DFT results

A C atom (in C5H8O2; bonded to 3 H and C; one of 2 alike) of reacted acetylacetone (enol) (turned into C6H11O2 (with CH3 from the slab, on Si)) on amorphous SiO$_2$ surface with Si-CH$_3$ species at an areal density of 4.1 nm⁻² (adsorbate coverage of 0.69 per nm²) was studied in r2SCAN ΔSCF on r2SCAN+rVV10 geometries (remark: not checked against measurements; one small patch, and a learned potential made the glass; other products may be lower), where its core-level C 1s binding-energy shift (relative to C bonded to 3 H and C in gaseous Hacac, 1.50 Å from its heavy neighbour) equals -1.05 eV, its initial-state part of the C 1s shift (relative to C bonded to 3 H and C in gaseous Hacac, 1.50 Å from its heavy neighbour) equals -0.52 eV and its final-state (screening) part of the C 1s shift (relative to C bonded to 3 H and C in gaseous Hacac, 1.50 Å from its heavy neighbour) equals -0.53 eV.